Compound, Space group, Case, Method, Result
ordered In0.4Al0.4Ga0.2As0.8Sb0.2, Imm2, -, PET-OMat-S+D3(BJ) (machine-learned potential), longitudinal wave speed c_L in a polycrystal 4.527 km/s; isotropic aggregate V_S 2.508 km/s; θ_D from elastic constants 280.2 K
S2SeY2, Immm, "(100) slab, 12.0 Å film", HSE06, specific surface energy 0.97 J m⁻²
Li7O6Ta, R3, "Na-on-Li substitution (site 2 of 3), 1 in 14", r2SCAN, ΔE_sub 1.38 eV
ClCuIn2Se3, Cm, "(010) slab, 4.1 Å film", LDA, VBM depth below vacuum 5.51 eV